Computed values

Crystal, System, Method, Remark, Result
"hydroxylated monoclinic ZrO2(-111), with 4.5 bridging OH per nm²", "reaction RuCpEt(CO)2 → Ru(C5H5)(CO)2* + Et* (RuCpEt(CO)2 = dicarbonyl(cyclopentadienyl)(ethyl)ruthenium), 1.33 nm² cell", r2SCAN+rVV10, the saddle covers only part of the step, Ru-O distance at the transition state (a bond that the reaction forms) 2.43 Å; C-Zr distance at the transition state (a bond that the reaction forms) 2.62 Å; Ru-C distance at the transition state (a bond that the reaction breaks) 4.03 Å; lower bound on the transition state's imaginary frequency 124 cm-1
perovskite-phase SrTiO3 with 2 yttrium substituted for strontium and 1 strontium vacancy for every 4 formula units, "lowest arrangement found, stress-free, space group Pm, pseudocubic axes a ≤ b ≤ c", DFT (LDA), "not checked against measurements; the cell is polar, so this may be a frozen ferroelectric's response; omits the quantum motion that keeps real SrTiO3 non-polar; includes local shifts around the defects", ionic polarization from formal charges 30.1 μC/cm²
gaseous Si(NMe2)3(NEtMe)⁺, "doublet, cation of: tris(dimethylamino)(ethylmethylamino)silane", ωB97X-D3(BJ), -, highest Hirshfeld spin population on one dimethylamido ligand 0.07; Hirshfeld spin population on the ethylmethylamido ligand 0.89
"hydroxylated rutile SnO2(110), with 4.7 terminal OH and 4.7 bridging OH per nm², after replacing 0.8 OH per nm² by Cl", "reaction OH(surface) + 1/2 Cl2(g) → Cl(surface) + 1/2 O2(g) + 1/2 H2(g), 1.29 nm² cell", r2SCAN+rVV10, not checked against measurements; sensitive to the slab's thickness, mean reaction energy (from zero up to this coverage) 1.14 eV
unimolecular decomposition of LaH3(g) to LaH2(g) and H(g), -, ωB97M-V//ωB97X-D3(BJ), not checked against measurements, bond dissociation energy at 0 K 3.00 eV
elementary step CH3C* + O* → CH2C* + OH* on Mo(110), -, harmonic transition-state theory on r2SCAN+rVV10//rev-vdW-DF2, the same calculation in rev-vdW-DF2 missed its lab check on barriers, "log10 of the forward rate constant in s⁻¹ (200 °C, per site at unit coverages) -3.8; log10 of the forward rate constant in s⁻¹ (300 °C, per site at unit coverages) -1.0; log10 of the forward rate constant in s⁻¹ (400 °C, per site at unit coverages) 1.0; log10 of the backward rate constant in s⁻¹ (300 °C, per site at unit coverages) 7.9"
a-InGaZnO (In:Ga:Zn = 4:2:3), "O atom (neighbours Ga at 1.82 Å (which has 4 O), Ga at 1.93 Å (5 O), In at 2.19 Å (5 O); 3.68 Å from the defect) at interstitial H (charge -1; as H on metal; nearest metals In at 1.8 Å, In at 2.1 Å, Zn at 2.5 Å, Ga at 2.5 Å and Zn at 3.2 Å)", DFT-r2SCAN, "not checked against measurements; a learned potential made the glass; usually not the lowest form at this charge; without the cell's charged background, about 0.2 eV higher per unit of positive charge; with the core hole its sign may differ", initial-state O 1s binding-energy shift (relative to its element's mean in the defect-free film) -0.31 eV; initial-state O 1s binding-energy shift (relative to the same atom without the defect) -0.43 eV
the gas-phase dissociative ionization e⁻ + Rh(Me-amd)(CO) → Rh(Me-amd)⁺ + CO + 2 e⁻, "Me-amd: N,N'-dimethylacetamidinato", ωB97M-V//ωB97X-D3(BJ), not checked against measurements, thermochemical threshold energy at 0 K 8.44 eV
Y in place of Hf paired with a vacancy of O at the 180° domain wall on (100) in polar orthorhombic (Pca21) HfO2, "with the tetragonal pattern reversed and the polar layers in register, charge +1, defect at (0, 0, 0) and (-0.25, -0.25, 0.25) of the non-polar parent's cell, 3-fold O site, one defect per 51 Å² of wall, wall moving with oxygen crossing the cation plane", HSE06 on r2SCAN+rVV10 geometries, "not checked against measurements; the wall slides freely from some places; uncorrected for its images' field, which can attract the wall", highest overall climb for the wall to pass the defect (easier direction) 1.367 eV; highest overall climb for the wall to pass the defect (harder direction) 1.420 eV
encounter complex of RhCl(CO)2 and (CH3)3CNH2 in the gas-phase protolysis yielding Rh((CH3)3CNH)(CO)2 and HCl, singlet, ωB97X-D3(BJ), -, entropy at 298 K and 1 bar relative to the separated reactants -184.0 J/(mol K); total Hirshfeld charge on the first reactant's atoms -0.24 e
an O vacancy near the interface of amorphous HfO2 on amorphous InGa3Zn2O8, "2.5 Å into the amorphous InGa3Zn2O8 from interface 1, total charge +2, reaction: H in the O vacancy + H on a nearby anion → the vacancy + H2", DFT-r2SCAN, one path at one site in one model; only H's modes are counted; not checked against measurements, zero-point correction to the forward barrier (with hydrogen) -0.120 eV; zero-point correction to the forward barrier (with deuterium) -0.085 eV; zero-point correction to the reverse barrier (with hydrogen) -0.035 eV; zero-point correction to the reverse barrier (with deuterium) -0.025 eV; zero-point correction to the reaction energy (with hydrogen) -0.085 eV; zero-point correction to the reaction energy (with deuterium) -0.060 eV
(0001)-oriented β-Si3N4 with 6.0 NH2 and 6.0 NH surface species per nm², "band of the rock of CH3 bonded to N (the 2nd highest in wavenumber of 4 such; one mode per cell) at the reacting site after the step N-H* + SiMe2(NMe2)2 → N-SiMe2(NMe2)* + HNMe2, 1.5 nm² cell", r2SCAN+rVV10, not checked against measurements; the product may have lower forms, "infrared intensity (per cell, field normal to the surface) 1.6 km/mol"